Mg4CuAg3Sb4 (I-4m2), temperature: 300 by Boltzmann equation in the hybrid HSE06 -> mean relative phonon linewidth at 300 K (HSE06) 5.5 %, fraction of the lattice thermal conductivity due to wave-like tunneling at 300 K with the HSE06 hybrid functional 36 %